Simulation summary

tetragonal MoBaO₄ (gap: HSE06, wavelength: 589, thickness: 500) was studied in r2SCAN+U with independent particles and HSE06's gap, at long wavelengths, where its independent-particle refractive index in the long-wavelength limit equals 1.93 and its IPA birefringence Δn(0) in the static limit equals 0.029.